Calculated properties

Task: estimate the r2SCAN+D4 result for a neutral H interstitial (Hᵢ) in Ga₆Al₂Se₅S₃ (P3m1) (48-atom cell, from the pure elements) (remark: doubtful: it includes the strain energy of another functional's geometry).
Answer: defect formation energy 1.59 eV